α-cristobalite SiO2(101) surface with 4.9 single silanol groups per nm², Cl atom (in AlCl3HHfO2; bonded to Hf; accepting 2 H bonds from O) of the adsorbed product of the step Al-O-H* + HfCl4 → Al-O-HfCl3* + HCl (earlier: AlMe3 monomer binds at O-H and loses Me as CH4, then H2O replaces the grafted group's Me with OH, releasing CH4 (twice)), at a coverage of 0.61/nm² by HSE06 ΔSCF on r2SCAN+rVV10 geometries (remark: its lab check passed, but had no case like this; the product may have lower forms) => Cl 2p3/2 XPS peak position on a binding-energy scale zeroed at the adsorbate-free surface's vacuum level and calibrated with one measured line 204.93 eV
Ru(0001) with 1 ML of H in fcc sites, Cl atom (in ClF; bonded to F, and to Ru of the surface) of reacted ClF3 (split into ClF2 (on Ru) and F (on Ru)), at a coverage of 0.99/nm² by r2SCAN ΔSCF on r2SCAN+rVV10 geometries (remark: its lab check passed, but had no case like this; other products may be lower) => Fermi-referenced Cl 2p3/2 XPS binding energy calibrated to a single measured peak 199.24 eV